DFT results

At the r2SCAN+rVV10 level, Nb2Sn3SSe9 (No. 156) shows a volume of 24.3 Å³/atom.
At the optPBE-vdW level, FePb (P6/mmm) (spins parallel) shows a volume of 20.6 Å³/atom.
According to PET-OMAD-S (machine-learned potential), Zn2In2GaGe (P-1) (P-1 order with 33% unlike pairs) has a volume of 19.5 Å³/atom.
At the PBEsol level, BaAg2CuF8 (No. 82) (at a pressure of 10 GPa) shows a volume of 12.3 Å³/atom.
At the PET-OMAD-S (machine-learned potential) level, Pb3Be3S2Se4 (Cm) shows a volume of 24.2 Å³/atom.
According to PBEsol, MnAl3 (No. 136) (ε_biax = +0.8% in the (001) plane) has a volume of 16.0 Å³/atom.
According to HSE06+D3, SiP2O6F2 (No. 147) (ε_biax = -1.5% in the (0001) plane) has a volume of 11.5 Å³/atom.
According to PBEsol, Au2AgSn4 (No. 166) has a volume of 23.5 Å³/atom.
At the r2SCAN+D3(BJ) level, Hf2NbS5Te (No. 8) shows a volume of 22.7 Å³/atom.
According to PBEsol, ordered Hf0.5Ti0.5Ga2Al3 (No. 121) has a volume of 17.0 Å³/atom.
According to HSE06+D3, CBrN (No. 160) has a volume of 23.9 Å³/atom.
At the PBEsol level, Cu2ZnSiSe2Te2 (No. 5) shows a volume of 23.3 Å³/atom.